Calculated properties

Within r²SCAN, ScInCdSe3 (space group Cmcm) is found to have a long-wavelength refractive index (mean over directions) of 3.085.